At the PBEsol level, Ge1 Ni4 O8 Ti1 (F-43m) (remark: not the ground state) shows a net magnetic moment μ of 0.57 μ_B/atom.

According to r2SCAN, Fe2Co2N (P4/mmm) (-1.6% biaxial strain in the (001) plane) has a net magnetic moment μ of 1.74 μ_B/atom.

At the PBE+U level, Ag4 Ni1 O3 (C2/c) shows a net magnetic moment μ of 0.00 μ_B/atom.

At the PBE level, Co3 Pt1 Si4 (Amm2) (+0.5% biaxial strain in the (010) plane) shows a net magnetic moment μ of 0.20 μ_B/atom.

At the PBEsol level, N5 Nb4 V1 (I4/mmm) (+1% biaxial strain in the (100) plane) shows a net magnetic moment μ of 0.11 μ_B/atom.

At the r2SCAN level, Cl2 Cu1 F1 V1 (C2/m) (at 4.5 GPa) shows a net magnetic moment μ of 0.00 μ_B/atom.

According to AM05, manganese aluminum boride MAB phase has a net magnetic moment μ of 0.14 μ_B/atom.

According to PBEsol, MnFe2Ni9 (Cmmm) has a net magnetic moment μ of 1.22 μ_B/atom.

At the PBEsol level, B2 Fe1 Ni1 (Amm2) shows a net magnetic moment μ of 0.24 μ_B/atom.

According to PBEsol, Co1 Rh1 (P-6m2) has a net magnetic moment μ of 1.17 μ_B/atom.

According to PBE, As3 Mn4 P1 Pb4 (Pmm2) (on the lattice of Na4Mn4PAs3) has a net magnetic moment μ of 0.01 μ_B/atom.

According to PBE+U, Eu2IrGa3 (P63/mmc) has a net magnetic moment μ of 2.38 μ_B/atom.

According to LDA, MnAsTe3 (C2/m) (on the lattice of MnPTe3) has a net magnetic moment μ of 0.00 μ_B/atom.

At the PBEsol level, Au6 Co1 Si1 (P4/mmm) shows a net magnetic moment μ of 0.00 μ_B/atom.

At the r2SCAN level, CrS2 (Pa-3) shows a net magnetic moment μ of 0.68 μ_B/atom.

At the r2SCAN level, zinc cobaltite (Fd-3m) shows a net magnetic moment μ of 0.00 μ_B/atom.